When the lutetium titanium oxide Lu2TiO5 [No. 2] is calculated with r²SCAN, the magnetic moment is 0.00 μ_B/atom. When silver(I) carbonate [No. 11] is calculated with r2SCAN+D4, the minimum VB1–VB2 splitting over states near the VBM is 0.89 eV, the m_h* along the lightest direction is 0.82 m0, the highest hole effective mass in any crystal direction is 36.56 m0 and the separation ΔE between the top valence band and the next lower band at the hole band edge is 1.39 eV. We ran r²SCAN on Mn3Pd3Ge2As [No. 189] and found that its transport spin polarisation P_t is 66 %, its min. plasma freq. over all directions is 3.51 eV, its largest principal value of the plasma frequency tensor is 4.08 eV, its bulk resistivity times mean free path, ρ_0λ is 18.8 10⁻¹⁶ Ω m², its best-axis ρλ product is 15.7 10⁻¹⁶ Ω m² and its (ρλ)_max (worst axis) is 20.9 10⁻¹⁶ Ω m². We ran r²SCAN on BaAg2Sb2 [P4/nmm] and found that its magnetic moment is 0.00 μ_B/atom. When BaNI [No. 12] is calculated with r2SCAN+rVV10, the mean atomic volume is 32.6 Å^3/atom. When MoBeB [Cmcm] is calculated with r²SCAN, the enthalpy of formation is -0.22 eV per atom. We ran r²SCAN on Sr2Mg2Rh intermetallic [No. 129] and found that its magnetic moment is 0.00 μ_B/atom. When the radium gallium rhenium nitride RaGaReN4 [No. 82] is calculated with r²SCAN, the enthalpy of formation is -0.53 eV per atom. We ran r²SCAN on the vanadium molybdenum phosphide V3Mo3P2 [No. 23] and found that its mean atomic volume is 13.7 Å^3/atom. We ran r2SCAN, from the optical spectrum on the barium aluminum germanide BaAl6Ge2 [No. 123] and found that its conduction-electron plasma energy is 5.74 eV. We ran HSE on BaSi2B2O8 [No. 147] and found that its calculated band gap is 7.14 eV. When CsLuZnTe3 [Cmcm] (start: r²SCAN) is calculated with G0W0@r2SCAN, the smallest direct energy gap from single-shot GW with r²SCAN orbitals and eigenvalues is 2.65 eV and the offset of the smallest direct gap above the band gap in G0W0 starting from r2SCAN is 0.00 eV.